Computed values

ScSe2 (P-1), sheet, 2 layers
functional: SCAN+rVV10
remark: doubtful
effective mass of electrons: 0.89 m_e

MoTiZr2C4 (C2/m), neutral point defect Zr(Ti), 32-atom cell
functional: LDA
density of electronic states g(E) within roughly 0.4 eV on either side of the Fermi level: 0.341 states/eV per atom

AgCuSnTe3 (P21/m), neutral Cu-on-Te antisite (next to 3 Ag, 2 Sn and 1 Te), 24-atom cell
functional: HISS
remark: doubtful: the cells may differ in a second way, such as a distortion that only some of them made, so their differences needn't come from the stated change
density of electronic states g(E) within roughly 0.4 eV on either side of the Fermi level: 0.332 states/eV per atom

monoclinic LiBaBO₃ (P2₁/c), Zn incorporated on the B sublattice, x_Zn = 25%
functional: BEEF-vdW
calculated width of the largest electronic gap close to E_F: 3.779 eV
calculated E_gap (HOMO-LUMO): 0.299 eV